First-principles data

scandium thiophosphate, two-dimensional structure by BEEF-vdW -> EA 4.78 eV